r²SCAN gives Fe₆MnP₄ (P6̄m2, No. 187) a colour CIELAB (L*) of 77, a colour CIELAB (a*) of 0.00, a colour CIELAB (b*) of 3 and a colour CIELAB (C*) of 3.

r²SCAN gives Sc2TiRh3 (Cmmm) a colour CIELAB (L*) of 71, a colour CIELAB (a*) of 4, a colour CIELAB (b*) of 5 and a colour CIELAB (C*) of 6.

r2SCAN+rVV10 predicts that NiMnSe2 (P4/mmm) has a colour CIELAB (L*) of 71, a colour CIELAB (a*) of 0.00, a colour CIELAB (b*) of 11 and a colour CIELAB (C*) of 11.

r2SCAN+rVV10 gives CaTe₆Y₅ (C2/m, No. 12) a colour CIELAB (L*) of 47, a colour CIELAB (a*) of 24, a colour CIELAB (b*) of 10 and a colour CIELAB (C*) of 26.

r²SCAN gives InMgRh₄Sc₂ (R3̄m, No. 166) a colour CIELAB (L*) of 75, a colour CIELAB (a*) of 0.00, a colour CIELAB (b*) of 5 and a colour CIELAB (C*) of 5.

r²SCAN predicts that CaPt₄Sb₂ (P4₂/mnm, No. 136) has a colour CIELAB (L*) of 77, a colour CIELAB (a*) of -2, a colour CIELAB (b*) of 6 and a colour CIELAB (C*) of 7.

r2SCAN+rVV10 predicts that La4P3Te (P63/mmc) has a colour CIELAB (L*) of 64, a colour CIELAB (a*) of -2, a colour CIELAB (b*) of 2 and a colour CIELAB (C*) of 2.

r²SCAN gives ordered Mg₀.₅Zn₁.₅Ag (C2/m, No. 12) a colour CIELAB (L*) of 90, a colour CIELAB (a*) of 1, a colour CIELAB (b*) of -1 and a colour CIELAB (C*) of 1.

r²SCAN gives TiRh4Pt4 (Cm) a colour CIELAB (L*) of 88, a colour CIELAB (a*) of 0.00, a colour CIELAB (b*) of 1 and a colour CIELAB (C*) of 1.

r²SCAN gives U5Re3C8 (P4/mbm) a colour CIELAB (L*) of 74, a colour CIELAB (a*) of 2, a colour CIELAB (b*) of 2 and a colour CIELAB (C*) of 2.

r²SCAN gives Ca2IrPd3Sn4 (P-4m2) a colour CIELAB (L*) of 82, a colour CIELAB (a*) of 2, a colour CIELAB (b*) of 14 and a colour CIELAB (C*) of 14.

r²SCAN gives BFeLaN (P4/nmm, No. 129) a colour CIELAB (L*) of 73, a colour CIELAB (a*) of -4, a colour CIELAB (b*) of 5 and a colour CIELAB (C*) of 7.

r²SCAN gives Cu₆HfZn₆ (Immm, No. 71) a colour CIELAB (L*) of 86, a colour CIELAB (a*) of -1, a colour CIELAB (b*) of 13 and a colour CIELAB (C*) of 13.

r²SCAN predicts that La₄Pd₃Rh (Pmm2, No. 25) has a colour CIELAB (L*) of 76, a colour CIELAB (a*) of 0.00, a colour CIELAB (b*) of 5 and a colour CIELAB (C*) of 5.

r²SCAN predicts that MoN₆Zr₅ (C2/m, No. 12) has a colour CIELAB (L*) of 88, a colour CIELAB (a*) of -1, a colour CIELAB (b*) of 4 and a colour CIELAB (C*) of 4.

r²SCAN predicts that Ba3Ru(CN)3 (P63/m) has a colour CIELAB (L*) of 58, a colour CIELAB (a*) of 0.00, a colour CIELAB (b*) of -5 and a colour CIELAB (C*) of 5.

r²SCAN gives ordered Hf₀.₅Zr₀.₅Nb₇ (Cmmm, No. 65) a colour CIELAB (L*) of 78, a colour CIELAB (a*) of 3, a colour CIELAB (b*) of 1 and a colour CIELAB (C*) of 3.

r²SCAN predicts that Al₄Rh₂Zr₅ (Pbam, No. 55) has a colour CIELAB (L*) of 80, a colour CIELAB (a*) of -1, a colour CIELAB (b*) of 2 and a colour CIELAB (C*) of 2.

r2SCAN+rVV10 predicts that BiSn₄Te₇ (P3̄m1, No. 164) has a colour CIELAB (L*) of 79, a colour CIELAB (a*) of 1, a colour CIELAB (b*) of -3 and a colour CIELAB (C*) of 3.

r²SCAN gives Nb₁₂Pt₃Rh (Pmmm, No. 47) a colour CIELAB (L*) of 85, a colour CIELAB (a*) of -3, a colour CIELAB (b*) of -1 and a colour CIELAB (C*) of 3.

r²SCAN gives Y2NbPt4Ge3 (P-4m2) a colour CIELAB (L*) of 74, a colour CIELAB (a*) of -2, a colour CIELAB (b*) of -3 and a colour CIELAB (C*) of 3.

r²SCAN predicts that Ge₂In₄Sr (Cmmm, No. 65) has a colour CIELAB (L*) of 88, a colour CIELAB (a*) of 0.00, a colour CIELAB (b*) of 2 and a colour CIELAB (C*) of 2.

r²SCAN gives Ir₂Rh₃V₃ (Immm, No. 71) a colour CIELAB (L*) of 86, a colour CIELAB (a*) of 0.00, a colour CIELAB (b*) of -1 and a colour CIELAB (C*) of 1.

r²SCAN predicts that AsMnRu (P6̄2m, No. 189) has a colour CIELAB (L*) of 76, a colour CIELAB (a*) of 1, a colour CIELAB (b*) of -4 and a colour CIELAB (C*) of 4.

r²SCAN predicts that ordered Sr₀.₅Ca₀.₅Ga (Cmcm, No. 63) has a colour CIELAB (L*) of 77, a colour CIELAB (a*) of -2, a colour CIELAB (b*) of 13 and a colour CIELAB (C*) of 13.

r²SCAN predicts that AlMg₂Zn (Amm2, No. 38) has a colour CIELAB (L*) of 93, a colour CIELAB (a*) of -1, a colour CIELAB (b*) of 0.00 and a colour CIELAB (C*) of 1.

r²SCAN predicts that YZr3N4 (Pm-3m) has a colour CIELAB (L*) of 95, a colour CIELAB (a*) of -17, a colour CIELAB (b*) of 65 and a colour CIELAB (C*) of 67.

r²SCAN gives Pd₂PtZn₈ (C2/m, No. 12) a colour CIELAB (L*) of 82, a colour CIELAB (a*) of -1, a colour CIELAB (b*) of 16 and a colour CIELAB (C*) of 16.

r2SCAN+rVV10 gives AuBa₂Bi₅ (I4mm, No. 107) a colour CIELAB (L*) of 81, a colour CIELAB (a*) of 2, a colour CIELAB (b*) of 4 and a colour CIELAB (C*) of 4.

r²SCAN predicts that Pd5AlSe (P4/mmm) has a colour CIELAB (L*) of 82, a colour CIELAB (a*) of 3, a colour CIELAB (b*) of 4 and a colour CIELAB (C*) of 5.

r²SCAN gives Ge₃Ir₄Y₂Zn (P4̄m2, No. 115) a colour CIELAB (L*) of 77, a colour CIELAB (a*) of -2, a colour CIELAB (b*) of 2 and a colour CIELAB (C*) of 3.

r²SCAN predicts that Ba₂Ga₇Ge (P4̄m2, No. 115) has a colour CIELAB (L*) of 81, a colour CIELAB (a*) of 0.00, a colour CIELAB (b*) of -2 and a colour CIELAB (C*) of 2.